Computed values

compound	space group	case	method	result
TaP4 (tantalum phosphide)	C2/c	-	DFT (PBEsol)	ΔH_f -0.4 eV atom⁻¹
V3GeN	Cmcm	-	r2SCAN meta-GGA	density of electronic states g(E) within roughly 0.2 eV on either side of the Fermi level 0.701 states/eV per atom
TaNbN2	P-6m2	neutral Nb vacancy, 36-atom cell	DFT (PBEsol)	mean outward relaxation of the nearest neighbours around the defect 0.105 Å; max. displacement of host atoms 0.157 Å
In-Sn compound In3Sn	I4/mmm	-	DFT (PBE)	density of electronic states g(E) within roughly 0.4 eV on either side of the Fermi level 0.467 states/eV per atom; highest phonon frequency at q = 0 for the cell used in the calculation 101.7 cm-1; direction-averaged ω_p 8.840 eV; free-carrier plasma energy in the ab plane 8.579 eV; Drude ħω_p (c-axis component) 9.338 eV; ρ_0λ averaged over transport directions 8.432 10⁻¹⁶ Ω m²